Simulation summary

- pristine Cu₂O(111), surface Cu atom (bonded to O, and to Cl of the adsorbate; 0.7 Å below the adsorbate-free surface's top heavy atom) beside reacted SiMe3Cl (split into C3H9Si (on Cu and O) and Cl (on Cu)), coverage 0.81 × 10¹⁴ cm⁻²: HSE06 ΔSCF on r²SCAN+rVV10 geometries (remark: its lab check passed, but had no case like this; another termination may be more stable; the surface is metastable, as it has a lower form; includes a rearrangement of the slab; other products may be lower; less sure for a transition metal in a compound) Cu 2p3/2 binding energy shift relative to the substrate peak 0.27 eV